DFT results

## the intermediate in the aqueous cleavage of the Al-O bond of AlCl2(H2O)-OAl(OH)2(H2O) (a cluster model of Al2O3) by HF with H3O⁺, 3 further explicit waters, etchant at 1 mol/L, its parts already together, a path on which the metal first binds the new group; at this point: with the bond whole and a new group other than water on the metal
ωB97M-V/SMD//B3LYP-D4 results
Al-O WBO (bond to leaving group): 0.40
IAO partial charge of the central Al: 1.24 e
IAO partial charge of the leaving oxygen atom: -0.87 e
Wiberg index of the Al–F bond just formed: 0.41